DFT results

polar Pca2₁ phase of Hf0.5Zr0.5O2 with 3.12 cat.% Ca and compensating vacancies on 1.56% of O sites, Zr16Hf15CaO63 SQS (one configuration), (001) film, in-plane strain -1% biaxial, single domain, long axis labelled 1, polarization axis labelled 3 with its sense taken from the fluorite parent by r2SCAN+rVV10 → e33^clamped-ion 0.62 C m⁻², internal-strain part of the piezoelectric stress constant e33 -1.72 C m⁻², clamped-ion elastic stiffness constant c33 439 GPa